When Mg_Si-P_C in 4H-SiC (4H polytype, charge +1, spin 1, on the quasi-cubic site of C and the quasi-cubic site of Si, about Cs symmetry, nucleus: Si with 4 C at 1.85 to 1.88 Å, 1.85 Å from the atom with the most spin, mean of 2 alike, the higher in isotropic coupling's size of 2 such) is calculated with PBEsol on HSE06 geometries (remark: the isotropic part lacks core polarization), the isotropic ²⁹Si hyperfine coupling a is 9.82 MHz and the axial ²⁹Si hyperfine coupling b (A∥ = a + 2b) is -0.60 MHz. We ran r²SCAN on HSE06 geometries on Se_N in beta-Si3N4 in P63/m (charge +2, spin 1/2, on the N site with 3 Si at a mean 1.73 Å, about C3h symmetry, nucleus: Si with 4 N at 1.72 to 1.78 Å, 3.39 Å from the atom with the most spin, mean of 6 alike) (remark: the isotropic part lacks core polarization) and found that its isotropic ²⁹Si hyperfine coupling a is 6.90 MHz and its axial ²⁹Si hyperfine coupling b (A∥ = a + 2b) is -0.48 MHz. We ran PBEsol on HSE06 geometries on Au_Si-Te_Si in c-Si (charge +1, spin 1, about C3v symmetry, nucleus: Si with 3 Si at 2.32 to 2.34 Å and 1 Au at 2.40 Å, 2.4 Å from the atom with the most spin, mean of 3 alike) (remark: the ground state is unsure; the isotropic part lacks core polarization) and found that its isotropic ²⁹Si hyperfine coupling a is -29.7 MHz and its axial ²⁹Si hyperfine coupling b (A∥ = a + 2b) is -11.7 MHz. We ran r²SCAN on HSE06 geometries on Fe_Hf in hafnon (HfSiO4) (charge +1, spin 7/2, about C1 symmetry, nucleus: Si with 4 O at 1.60 to 1.66 Å, 3.32 Å from the atom with the most spin) (remark: the isotropic part lacks core polarization) and found that its isotropic ²⁹Si hyperfine coupling a is 5.65 MHz and its axial ²⁹Si hyperfine coupling b (A∥ = a + 2b) is -0.32 MHz.